First-principles data

At the r²SCAN+rVV10//rev-vdW-DF2 level, NH$_3$ on Rh(111) precovered with C5HF6O2 (hfac) at 1.3 per nm² (1.57 nm² cell, hfac: hexafluoroacetylacetonate) (remark: the same calculation in rev-vdW-DF2 missed its lab check on clean surfaces; the slab's lower magnetic state isn't used; the clean surface's cell may differ in width) shows a shift in adsorption energy vs. the clean surface (positive if weaker) of -0.54 eV.
According to r²SCAN with a full core hole, an O atom (neighbours Ga at 1.80 Å (which has 4 O), Ga at 1.88 Å (4 O), Zn at 1.95 Å (5 O)) in amorphous Ga-Zn oxide (Ga:Zn = 1:1) (defect-free, quenched sample 4, 1 eV broadening, energy scale calibrated to ZnO's measured peak) (remark: not checked against measurements; a learned potential made the glass) has a X-ray absorption cross-section σ at O K-edge peak 1 of 4 of 1.16 Mb, an O K-edge absorption cross section at the 2nd of 4 peaks of 1.03 Mb, a peak absorption cross section σ$_{peak}$ at the oxygen K edge (3rd peak out of 4) of 0.77 Mb and an O K-edge absorption cross section at the 4th of 4 peaks of 0.51 Mb.
According to DD-PBE0 on HSE06 geometries, F on O's site next to N on O's site in MgO in Fm-3m (charge +1, spin 1/2, about C2 symmetry, nucleus: Mg with 5 O at 2.05 to 2.11 Å and 1 N at 2.17 Å, 2.17 Å from the atom with the most spin, mean of 2 alike) (remark: the isotropic part lacks core polarization) has an isotropic hyperfine constant a(²⁵Mg) of -5.10 MHz and an anisotropic ²⁵Mg hyperfine coupling constant b (A∥ = a + 2b) of -1.82 MHz.
At the LAK on r²SCAN geometries level, an O atom (bonded to 1 In, 1 Ga and 2 Zn; 2.79 Å from the defect) at an O vacancy holding one H (charge +1; as H on metal; the missing O was bonded to 1 In, 1 Ga and 1 Zn; nearest metals Zn at 1.9 Å, In at 2.2 Å, In at 3.0 Å, Zn at 3.1 Å and Zn at 3.1 Å) in a-InGaZnO (In:Ga:Zn = 2:1:3) (remark: such values missed their lab check; a learned potential made the glass; includes a lasting rearrangement of the glass) shows a nuclear quadrupole coupling constant C_Q of ¹⁷O of 0.98 MHz.
According to GGA-PBEsol, polar Pca2₁ Hf$_{0.75}$Zr$_{0.25}$O$_2$ containing Gd on 12.5% of cation sites together with compensating O-site vacancies on 3.12% of O sites (all stresses relaxed to zero, one SQS model Hf$_{21}$Zr$_7$Gd$_4$O$_{62}$, homogeneous (not domain-wall) switching with polar and spacer layers swapped) (remark: not checked against measurements) has a polarization switching barrier of 46.0 meV per formula unit, a relative energy of the reversed state (initial state = 0, dopants not redistributed) of 44.5 meV per formula unit and a spontaneous polarization P$_s$ (half the switched charge along c) of 41.2 μC/cm².
According to r²SCAN, K migration by the vacancy mechanism in ZrB2 in P6/mmm (on Zr's site, paired with a vacancy of Zr) has a Q$_B$(K, TS) from Bader charge analysis of 0.47 e, a magnetic moment of K at the transition state of 0 Bohr magnetons, a relaxation volume at the saddle point of 7.7 Å^3, a closest K-Zr contact in the saddle-point configuration of 2.45 Å and a closest K-B contact in the saddle-point configuration of 2.58 Å.
According to harmonic transition-state theory on optB88-vdW//rev-vdW-DF2, the reaction Mo(CH2CHCH2)(Cp)* → Mo(Cp)* + CH2CHCH2* on Mo(110) (remark: the same calculation in rev-vdW-DF2 missed its lab check on barriers; an adsorbate's ring lies on the surface, and has nearly left its metal) has a common logarithm of the rate constant of the back reaction in s⁻¹ per site, at 300 °C and unit coverages of 6.9.
According to r²SCAN+rVV10, In/Lu co-doped rocksalt AlN with 4.17% In and 4.17% Lu on the cation sites (0 GPa, Al$_{44}$In$_2$Lu$_2$N$_{48}$ quasirandom supercell, single configuration) has an average AIM (Bader) charge of Al of 2.54 e, an average AIM (Bader) charge of Lu of 1.94 e, an average AIM (Bader) charge of In of 1.74 e and an average AIM (Bader) charge of N of -2.48 e.
According to PBE0-D3(BJ)/SMD//B3LYP-D4, Ge(OGeH$_3$)(GeH$_3$)$_2$-GeH$_3$ + HF$_2$⁻ in water, Ge-Ge bond cleavage (cluster model of native-oxide-capped germanium) (associative alternative to the lowest reaction path identified, at 1 M etchant with 3 more explicit waters) (remark: this method missed its lab check; rough, as a constrained structure stands in for a saddle; ωB97M-V's barriers for Ge and SiGe are far above those from measured etch rates) has a maximum Gibbs energy rise from the reactants or any minimum to a later transition state at 25 °C of 137.2 kJ/mol.
According to RPBE at r²SCAN's lattice, F on Te's site in zinc-blende CdTe in F-43m (charge +1, C2v symmetry, local vibrational mode: the 2nd highest of 2) has a harmonic vibrational frequency (64-site supercell, single k-point) of 199 cm⁻¹.
At the ωB97M-V//r²SCAN+rVV10 level, the reaction AsH2C(CH3)3(g) + CH3* → AsHC(CH3)3* + CH4(g) (exchange with a surface group; the molecule's H atom bonds to the surface group's C atom, and the rest of the molecule stays on the surface) at a surface Ga atom on otherwise clean GaAs(110) surface (co-adsorbed H on an adjacent As, slab supercell with 1.35 nm² surface area per side) (remark: not checked against measurements) shows a reactant adsorption energy (negative if bound) of -1.14 eV, a ΔE$_{rxn}$ from the separated reactants to the separated products of -0.88 eV, a best-site reaction energy including product desorption, from separated reactants to separated products (best of the sites found) of -0.96 eV, a reaction energy excluding product desorption (separated reactants to adsorbed products) of -1.14 eV and an energy required to desorb the gaseous product of 0.26 eV.
At the PBEsol ΔSCF on r²SCAN geometries level, a Mg atom occupying a Zr lattice site neighboring a C atom occupying an O lattice site (Mg$_{Zr}$–C$_{O}$) in monoclinic ZrO$_2$ (charge -2, on the O site with 3 Zr at 2.05 to 2.16 Å, atom: Mg with 6 O at 2.03 to 2.32 Å, part of the defect) (remark: such values missed their lab check, which had only other elements; the frozen core may make Mg's shifts 10 to 20% too large) shows a Mg 2p XPS chemical shift vs. Mg on the Zr site (q = -2) of 0.11 eV.
At the collision-limit rate theory on ωB97M-V//ωB97X-D3(BJ) level, the gas-phase ligand-exchange reaction Ti(CH$_3$)$_2$Br$_2$ + Al(CH$_3$)$_3$ → Ti(CH$_3$)$_3$Br + Al(CH$_3$)$_2$Br (remark: not checked against measurements; no saddle was found, and the real rate may be far lower) shows a log10 of an upper limit on the reaction probability per collision at 100 °C in the high-pressure limit of -1.3, a log10 of an upper limit on the reaction probability per collision at 200 °C in the high-pressure limit of -0.9, a log10 of an upper limit on the reaction probability per collision at 300 °C in the high-pressure limit of -0.7 and a log10 of an upper limit on the reaction probability per collision at 400 °C in the high-pressure limit of -0.5.
At the G0W0@ωB97X-D3(BJ)//ωB97X-D3(BJ) level, gaseous ZnMe(OtBu) (name: (tert-butoxo)(methyl)zinc) (remark: not checked against measurements) shows a negative of the energy of occupied level 14 relative to vacuum, counted from the highest, degenerate levels grouped of 17.0 eV, a negative of the energy of occupied level 15 relative to vacuum, counted from the highest, degenerate levels grouped of 17.0 eV, a negative of the energy of occupied level 16 relative to vacuum, counted from the highest, degenerate levels grouped of 18.3 eV, a negative of the energy of occupied level 17 relative to vacuum, counted from the highest, degenerate levels grouped of 22.2 eV, a negative of the energy of occupied level 18 relative to vacuum, counted from the highest, degenerate levels grouped of 24.5 eV and a negative of the energy of occupied level 19 relative to vacuum, counted from the highest, degenerate levels grouped of 29.5 eV.
At the PBEsol ΔSCF on r²SCAN+rVV10 geometries level, an N atom (bonded to C and Ta; accepting an H bond from O) of intact adsorbed Ta(NtBu)(NMe2)3 on hydroxylated α-Al2O3(0001), with 15.3 bridging OH per nm² (coverage 0.73 per nm²) (remark: not checked against measurements) shows a core-level N 1s binding-energy shift (relative to N bonded to C and Ta in gaseous Ta(NtBu)(NMe2)3) of -0.94 eV.
According to r²SCAN+rVV10, the band of the O-H stretch of hydrogen-bonded OH bonded to Hf and Si (one mode per cell) at the reacting site before the step O-HfBr3* + NH3 → O-HfBr2(NH2)* + HBr (earlier: HfBr4 binds at O-H and loses Br as HBr) on α-cristobalite SiO2(101) with 4.9 single silanols per nm² (1.6 nm² cell) (remark: not checked against measurements) has a per-cell infrared absorption intensity for light polarized normal to the surface of 1.3 km/mol.